r2SCAN+rVV10 gives a neutral tungsten vacancy defect in WTiAs2 (space group Imm2, no. 44) (36-atom supercell at +1% (010) epitaxial strain ({100} in tetragonal indexing), pure-element chemical potentials) (remark: doubtful: it includes the strain energy of another functional's geometry) a formation energy of 1.3 eV.

RPBE gives a neutral tantalum self-interstitial in ordered Ta0.5Nb0.5P (space group Cm, no. 8) (24-site supercell, all Δμ = 0 relative to the elemental phases) (remark: doubtful: it includes the strain energy of another functional's geometry) a formation energy of 7.0 eV.

PBE+rVV10L predicts that a neutral O interstitial in rock-salt TiN (space group Fm-3m) (32-atom cell, Ti-rich) (remark: doubtful: it includes the strain energy of another functional's geometry) has a formation energy of 3.0 eV.

MACE-MPA-0 (machine-learned potential) gives a neutral Ge-on-Sn antisite in SnGe3 (space group P63mc) (32-atom cell, Sn-rich) a formation energy of -0.1 eV.

DFT (PBE) predicts that a neutral nitrogen vacancy defect in ordered Ta0.5Nb0.5N (space group P-6m2, no. 187) (36-site supercell, all Δμ = 0 relative to the elemental phases) has a formation energy of 4.5 eV.

DFT (PBE) gives a neutral B interstitial in BaRu2P2 (space group I4/mmm) (25-atom cell, from the pure elements) (remark: doubtful: it includes the strain energy of another functional's geometry) a formation energy of 1.5 eV.

r2SCAN+D4 gives a neutral Si vacancy (site 2 of 3) in Si5C (space group I-4m2) (54-atom cell, Si-rich) a formation energy of 1.3 eV.

DFT-LDA gives a neutral Ge vacancy in Ge2SiN4 (space group I-42d) (28-atom cell, from the pure elements) (remark: doubtful: it includes the strain energy of another functional's geometry) a formation energy of 9.2 eV.

PBE+D3(BJ) gives neutral selenium on the tin site in a sheet of tin diselenide (36-atom simulation cell, Sn-rich chemical potentials) (remark: doubtful: it includes the strain energy of another functional's geometry) a formation energy of 2.1 eV.

DFT-LDA gives a neutral oxygen vacancy defect (5-fold site) in Be3SrO4 (space group P-62c, no. 190) (48-site supercell, all Δμ = 0 relative to the elemental phases) (remark: doubtful: it includes the strain energy of another functional's geometry) a formation energy of 7.5 eV.

PET-OMat-S (machine-learned potential) predicts that a neutral sulfur vacancy defect (site 3 of 4) in ordered Hf0.75Zr0.25S2 (space group P-3m1, no. 164) (36-site supercell, all Δμ = 0 relative to the elemental phases) (remark: doubtful: it includes the strain energy of another functional's geometry) has a formation energy of 3.2 eV.

PBE+D4 predicts that a neutral sulfur self-interstitial in ordered In0.25Ga0.75Se0.75S0.25 (space group P3m1, no. 156) (32-site supercell, all Δμ = 0 relative to the elemental phases) (remark: doubtful: it includes the strain energy of another functional's geometry) has a formation energy of -0.2 eV.

SevenNet-0 (machine-learned potential) predicts that a neutral zinc vacancy defect in ordered Mg0.25Cd0.5Zn0.25S (space group P3m1, no. 156) (32-site supercell, all Δμ = 0 relative to the elemental phases) has a formation energy of 3.5 eV.

r2SCAN+rVV10 gives neutral interstitial carbon in ordered NiGe0.25Si0.75 (space group Pm, no. 6) (32-site supercell, all Δμ = 0 relative to the elemental phases) (remark: doubtful: it includes the strain energy of another functional's geometry) a formation energy of 2.7 eV.

DFT (PBE) predicts that neutral palladium on the arsenic site (5-fold site) in Pd2SrAs2 (space group P4/nmm, no. 129) (30-site supercell, all Δμ = 0 relative to the elemental phases) has a formation energy of 1.4 eV.

DFT (PBE) predicts that a neutral copper vacancy defect in ordered CuIn0.5Al0.5O2 (space group P-3m1, no. 164) (32-site supercell, all Δμ = 0 relative to the elemental phases) (remark: doubtful: it includes the strain energy of another functional's geometry) has a formation energy of 1.0 eV.

r2SCAN meta-GGA gives neutral tin on the germanium site (next to 4 Si) in SnSi2CGe2 (space group P3m1, no. 156) (24-site supercell, all Δμ = 0 relative to the elemental phases) a formation energy of 1.0 eV.

PET-OMat-S (machine-learned potential) predicts that a neutral Li interstitial in WSiC2 (space group P3m1) (32-atom cell, from the pure elements) has a formation energy of 0.7 eV.

PET-OMAD-S (machine-learned potential) predicts that a neutral hafnium vacancy defect (next to 3 C and 3 N) in Zr2Hf4C3N3 (space group Cm, no. 8) (24-site supercell, all Δμ = 0 relative to the elemental phases) has a formation energy of 6.1 eV.

revTPSS gives a neutral zirconium vacancy defect (site 2 of 2) in Zr4HfC2N3 (space group C2/m, no. 12) (30-site supercell, all Δμ = 0 relative to the elemental phases) (remark: doubtful: it includes the strain energy of another functional's geometry) a formation energy of 6.4 eV.

r2SCAN meta-GGA predicts that a neutral oxygen vacancy defect in monoclinic sodium hydroxide (24-site supercell, all Δμ = 0 relative to the elemental phases) (remark: doubtful: it includes the strain energy of another functional's geometry) has a formation energy of 3.8 eV.

MACE-MPA-0+D3(BJ) (machine-learned potential) predicts that a neutral arsenic vacancy defect (site 2 of 2) in Al7P3As2Sb2 (space group R3m, no. 160) (56-site supercell, all Δμ = 0 relative to the elemental phases) has a formation energy of 3.2 eV.

SevenNet-0 (machine-learned potential) gives neutral interstitial hydrogen in Zn2Mg5O7 (space group C2/m, no. 12) (42-site supercell, all Δμ = 0 relative to the elemental phases) a formation energy of 2.4 eV.

r2SCAN+D3(BJ) gives neutral aluminum on the gallium site (site 3 of 3) in ordered Ga0.75Al0.25P (space group P3m1, no. 156) (32-site supercell, all Δμ = 0 relative to the elemental phases) (remark: doubtful: it includes the strain energy of another functional's geometry) a formation energy of -0.5 eV.